Simulation summary

## diamond cubic silicon, interstitial cobalt atom complexed with a substitutional boron impurity (Co<sub>i</sub>–B<sub>Si</sub>), charge 0, spin 1, about C3v symmetry, nucleus: Co with 1 B at 2.17 Å and 9 Si at 2.44 to 2.79 Å, part of the defect and with the most spin
PBEsol on HSE06 geometries results
remark: not checked against measurements
⁵⁹Co nuclear quadrupole coupling constant: 2.25 MHz

## monoclinic hafnium oxide, cobalt-on-hafnium substitution (Co<sub>Hf</sub>), charge -2, spin 3/2, about C1 symmetry, nucleus: Co with 6 O at 2.06 to 2.29 Å, part of the defect and with the most spin
HSE06 results
remark: not checked against measurements
⁵⁹Co nuclear quadrupole coupling constant: 64.4 MHz
η<sub>EFG</sub>: 0.82